[PBEsol on r2SCAN+rVV10 geometries] substrate-free film of 10 cation layers cut parallel to (0001) from a wurtzite-type ZnO crystal (P63mc), 2×2 cell, with 2 × (OH⁻ added on the positive face and H⁺ added on the negative face) per 36 Å² cell (remark: not checked against measurements; sensitive to the arrangement of H): vacuum level offset ΔE_vac (positive polar face minus negative polar face) = -0.05 eV
[r2SCAN on r2SCAN+rVV10 geometries] a free-standing (101) film of 6 cation layers cut from polar orthorhombic (Pca21) ZrO2, polar axis c, 1×2 cell, with 1 × (O²⁻ added on the positive face and O²⁻ taken off on the negative face) per 74 Å² cell (remark: not checked against measurements): vacuum level offset ΔE_vac (positive polar face minus negative polar face) = 0.25 eV
[PBEsol on r2SCAN+rVV10 geometries] a free-standing (001) film of 8 cation layers cut from polar orthorhombic (Pca21) Hf0.5Zr0.5O2, polar axis c, Hf and Zr in alternate planes, 1×2 cell, with 1 × (O²⁻ added on the positive face and O²⁻ taken off on the negative face) per 53 Å² cell (remark: not checked against measurements): vacuum level offset ΔE_vac (positive polar face minus negative polar face) = -0.47 eV